Computed values

ordered WS1.25Se0.75 [Pm], Pm chemical order, 25% hetero-pairs by PBE+D3(BJ) => total energy with respect to the Pm configuration with 35% unlike-atom pairs -0.914 meV atom⁻¹